formula	symmetry	method	electronic DOS in a window of about ±0.2 eV centered on the Fermi energy [states/eV per atom]	near-EF spin polarization [%]	largest atomic spin magnetic moment [μ_B]
Fe4 Pt5	I4/mmm	mBEEF	0.906	-55.32	3.220